formula; symmetry; system; functional; remark; result
wurtzite GaN; P6_3mc, no. 186; Cd substituting for Ga next to the Be interstitial (Cd_Ga–Be_i), net charge +1 e; r2SCAN; such values missed their lab check; "N 1s E_B(defective) − E_B(pristine) in the initial-state picture for an atom 0.4 Å from the defect centre 0.55 eV; initial-state N 1s core-level shift (CLS) in binding energy vs. pristine bulk, mean over 2 atoms 3.0 Å from the defect centre 1.02 eV; N 1s E_B(defective) − E_B(pristine) in the initial-state picture for an atom 3.2 Å from the defect centre -0.22 eV; N 1s E_B(defective) − E_B(pristine) in the initial-state picture for an atom 3.3 Å from the defect centre 0.44 eV; initial-state N 1s core-level shift (CLS) in binding energy vs. pristine bulk, mean over 2 atoms 3.4 Å from the defect centre -0.29 eV; N 1s E_B(defective) − E_B(pristine) in the initial-state picture for an atom 4.6 Å from the defect centre 0.51 eV"
wurtzite AlN; P63mc; C on N's site next to Ge on Al's site, charge -2; r2SCAN; such values missed their lab check; "initial-state N 1s core-level shift (CLS) in binding energy vs. pristine bulk, mean over 2 atoms 2.5 Å from the defect centre -1.19 eV; initial-state ΔE_B(N 1s), defective minus perfect crystal, for a single atom 3.0 Å from the defect centre (lower signed value of 2 site types there) -2.20 eV; initial-state ΔE_B(N 1s) w.r.t. perfect crystal (one atom at r = 3.0 Å from defect center, higher-valued of 2 site types at this r) -0.93 eV; initial-state N 1s core-level shift (CLS) in binding energy vs. pristine bulk, mean over 2 atoms 3.3 Å from the defect centre -0.88 eV; N 1s E_B(defective) − E_B(pristine) in the initial-state picture for an atom 4.9 Å from the defect centre -1.32 eV; initial-state N 1s core-level shift (CLS) in binding energy vs. pristine bulk, mean over 2 atoms 5.3 Å from the defect centre -1.21 eV"
cubic BN; -; Mg substituting for B next to a vacancy on the N sublattice (Mg_B–V_N), net charge +2 e; r2SCAN; such values missed their lab check; "initial-state N 1s core-level shift (CLS) in binding energy vs. pristine bulk, mean over 3 atoms 2.3 Å from the defect centre -0.56 eV; initial-state N 1s core-level shift (CLS) in binding energy vs. pristine bulk, mean over 6 atoms 2.6 Å from the defect centre 1.88 eV; initial-state N 1s core-level shift (CLS) in binding energy vs. pristine bulk, mean over 3 atoms 3.0 Å from the defect centre 1.91 eV"